Computed values

Formula	Space group	System	Functional	Remark	Result
RuO₄ adsorbed on Ru(101̄5) with an Si precoverage of 5.9 nm⁻²	-	periodic surface cell of 1.35 square nanometres	r2SCAN+rVV10//rev-vdW-DF2	the same calculation in rev-vdW-DF2 missed its lab check on clean surfaces	E_ads (negative if bound) -7.56 eV
OH-covered monoclinic HfO₂(1̄11) (2.3 terminal OH nm⁻², 2.3 bridging OH nm⁻²)	-	band of the O-H stretch of hydrogen-bonded OH bonded to two Hf (the higher in wavenumber of 2 such; one mode per cell) at the reacting site after the step O-H* + MoF6 → O-MoF5* + HF, slab model with a cell area of 1.3 nm²	r2SCAN+rVV10	not checked against measurements; other bonds also changed, which the equation doesn't show; the product may have lower forms	IR band intensity per simulation cell (electric field along the surface normal) 68 km/mol
amorphous In-Ga-Zn oxide (In:Ga:Zn = 10:1:1)	-	In atom (with a share of the trapped electrons; neighbours O at 2.06, 2.21, 2.22, 2.24 and 2.29 Å; nearest metal In at 3.03 Å; 2.75 Å from the defect) at interstitial H (charge -1; as a hydroxyl; nearest metals Zn at 2.5 Å, In at 2.6 Å, In at 2.8 Å, In at 2.9 Å and In at 3.3 Å)	DFT-r2SCAN	not checked against measurements; a learned potential made the glass; it may ionize in a larger cell; metals trap two of the electrons, and in HSE06 such forms are almost never as stable as charge +1; without the cell's charged background, about 0.2 eV higher per unit of positive charge; with the core hole its sign may differ	initial-state In 1s core-level shift (CLS) from the mean In binding energy in the defect-free film 0.04 eV; initial-state In 1s core-level shift (CLS) from the same atom's binding energy in the pristine structure 0.91 eV
non-crystalline In–Ga–Zn oxide with [In]:[Ga]:[Zn] = 3:2:1	-	O atom (bonded to 2 In, 1 Ga and 1 Zn; 2.76 Å from the defect) at an O vacancy holding one H (charge -1; as H on metal; the missing O was bonded to 1 In, 1 Ga and 1 Zn; nearest metals In at 1.9 Å, Ga at 2.0 Å, Zn at 2.4 Å, In at 2.5 Å and Ga at 3.0 Å)	DFT-r2SCAN	not checked against measurements; a learned potential made the glass; it may ionize in a larger cell; metals trap two of the electrons, and in HSE06 such forms are almost never as stable as charge +1; includes a lasting rearrangement of the glass; without the cell's charged background, about 0.2 eV higher per unit of positive charge; with the core hole its sign may differ	initial-state O 1s core-level shift (CLS) from the mean O binding energy in the defect-free film 0.31 eV; initial-state O 1s core-level shift (CLS) from the same atom's binding energy in the pristine structure 0.29 eV
SiH₂Cl₂* dissociation to SiH₂Cl* and Cl* on the Co/Si-terminated CoSi(100) surface at a preadsorbed CH₂CHCH₂ coverage of 3.4 nm⁻²	-	periodic surface cell of 1.17 square nanometres	harmonic transition-state theory on rev-vdW-DF2	this method missed its lab check on clean surfaces' barriers; the layer rearranges into a higher form than its reference, and a lower one may exist; an adsorbed state may be short-lived; it may split as it lands; the saddle has no imaginary mode on a rigid slab	log10 of the forward rate constant in s⁻¹ at 200 °C 8.0; log10 of the forward rate constant in s⁻¹ at 300 °C 8.8; log10 of the forward rate constant in s⁻¹ at 400 °C 9.4
isolated slab with 8 metal-atom layers built from bulk ferroelectric Pca21 Hf₀.₅Zr₀.₅O₂ in the (101) orientation	-	polarization along c, alternating Hf and Zr planes, 3 O replaced by NH per 37 Å² cell on each surface	r2SCAN+rVV10	not checked against measurements; includes the effect of the field from its faces' net charge; it may have no barrier to the lower form; only metastable	half the slab's total excess 2D stress along the 5.04 Å lattice vector (tensile positive) -3.50 N/m; unsigned excess shear stress τ per film face along the cell's 5.04 Å side 0.64 N/m
clean iridium (111) surface	-	ordered monolayer of the carboxylic acid C12H24O3 (R-COOH → RCOO* + ½ H2, R = 11-hydroxyundecyl), grafting density 4.49 molecules/nm², 2 per simulation cell	rev-vdW-DF2	not checked against measurements	work function of the unfunctionalized surface 5.78 eV
the reactant complex of the gas-phase abstraction Ru(acac)3 + OH → Ru(CH3C(O)CHC(CH2)O)(acac)2 + H2O	-	triplet; acac: acetylacetonate	r2SCAN-D4//ωB97X-D3(BJ)	not checked against measurements	ΔH_298 with respect to the isolated reactants -58.6 kJ mol⁻¹
Si₂CN₄	Aea2	La(Si) defect	r2SCAN with HSE06 band edges + a polaron self-interaction correction	the carriers may be the host's own; less sure for a partly filled d or f shell; the host's gap may be too narrow; this method missed its lab check	trap level Et − Ev (0/−) 1.65 eV; trap depth Ec − Et (0/−) 4.12 eV
amorphous In-Ga-Zn oxide (In:Ga:Zn = 1:1:2)	-	O atom (bonded to 3 In and 1 Zn; 3.14 Å from the defect) at interstitial H (charge -1; as H on metal; nearest metals Ga at 1.7 Å, Zn at 2.2 Å, In at 2.2 Å, Zn at 2.8 Å and In at 3.1 Å)	LAK on r2SCAN geometries	such values missed their lab check; a learned potential made the glass; usually not the lowest form at this charge	¹⁷O quadrupole coupling constant (C_Q) 0.82 MHz
α-cristobalite SiO2(101) with 4.9 single silanols per nm²	-	band of the Hf-O stretch of O bonded to Ge and Hf (mixed with the skeletal bend at Ge bonded to four O; one mode per cell) at the reacting site after the step Ge-O-H* + Hf(NMe2)4 → Ge-O-Hf(NMe2)3* + HNMe2 (earlier: GeCl4 binds at O-H and loses Cl as HCl, then H2O replaces the grafted group's Cl with OH, releasing HCl (three times)), 1.6 nm² cell	rev-vdW-DF2	not checked against measurements; the product may have lower forms; less sure, as it couples to atoms that were held	IR band intensity per simulation cell (electric field along the surface normal) 39 km/mol
reaction Rh(CH2CHCHCH2)(Cp)* + O* → Rh(Cp)* + CH2CHCH(CH2)O* on Rh(100)	-	-	rev-vdW-DF2	the saddle is only one stage's, and another may be higher; a lower path, on which other bonds change too, may exist; DFT didn't follow the whole path	transition-state Rh–C bond length for the bond being broken 3.89 Å; d(C–O) at the transition state for the incipient bond 1.45 Å; abs(ν_imag) at the TS, rigid slab 63 1/cm; net adsorbate charge at the transition state from Bader analysis -0.79 e; zero-point vibrational energy correction to the forward reaction barrier 0.07 eV